We ran MS0 on ScRhSnAl4 in P4/mmm, no. 123 (on the lattice of ScRhGaAl4) and found that its average DOS within approximately ±0.2 eV of the Fermi level is 0.318 states/eV per atom.

When Zn6SSeTe4 in Cm, no. 8 is calculated with evGW0@PBEsol, the computed smallest valence-to-conduction band gap at the same k-point is 2.121 eV.

We ran MACE-MPA-0 (machine-learned potential) on Ag2AuCu5 in Imma and found that its transverse elastic wave velocity in the polycrystal is 1.890 km s⁻¹ and its Debye temperature (elastic) is 260.5 K.

We ran MACE-MPA-0 (machine-learned potential) on Ti3MoRu2 in P-3m1 and found that its lowest optical-branch frequency at the BZ center (negative for an imaginary mode) is 106.8 1/cm.

We ran r2SCAN on alpha-Li3N (+2% biaxial strain in the (0001) plane) and found that its a is 3.681 Å, its length of lattice vector c is 3.849 Å, its ρ_calc is 1.280 g/cm3, its average nearest-neighbor distance ⟨dNN⟩ is 2.025 Å, its minimum distance from Li to its nearest neighbors is 1.925 Å and its maximum first-shell bond length around lithium is 2.126 Å. In experiments on unstrained Li3N (P6/mmm), a = 3.665, c = 3.889 Å. In experiments on unstrained Li3N (hexagonal, P6/mmm), the density is 1.27 g/cm³ (298 K).

When HfSn2S2Se4 in Cm, no. 8 (+2.4% uniaxial strain along [010], other dimensions held) is calculated with rev-vdW-DF2, the E(ε) − E(0) is 4.649 meV per atom and the axial stress under uniaxial loading (tensile positive) is 2.472 GPa.

When TiZrNiSi3 in Amm2, no. 38 is calculated with MACE-MPA-0 (machine-learned potential) (remark: without LO-TO splitting), the top zone-centre optical mode is 403 1/cm.

We ran rVV10 on C6H8Te4 in P1, no. 1 (at 4 GPa) and found that its effective mass of electrons is 0.65 mₑ.

We ran HSE06 on Nb8Au in I4/mmm, no. 139 (-2% biaxial strain in the (001) plane) and found that its computed band gap is 0.00 eV.

When InGaB2As4 in P1 (+1.5% biaxial strain in the (001) plane, other dimensions held) is calculated with HSE06, the computed smallest valence-to-conduction band gap at the same k-point is 0.792 eV.

We ran HSE06 on Pu2Rh2In in P4/mbm, no. 127 (+4.5% shear strain between [110] and [001]) and found that its average DOS within approximately ±0.2 eV of the Fermi level is 0.448 states/eV per atom, its spin polarisation of the electronic states near the Fermi level is 20.55 % and its highest spin magnetic moment among all atomic sites is 4.669 μ_B.

When Cu3Au-type Pt3Sn (+1% uniaxial strain along [111]) is calculated with vdW-DF-cx, the average DOS within approximately ±0.2 eV of the Fermi level is 0.310 states/eV per atom, the avg. Fermi velocity vF is 2.982 10⁵ m/s, the E(ε) − E(0) is 1.082 meV per atom and the axial stress under uniaxial loading (tensile positive) is 2.112 GPa.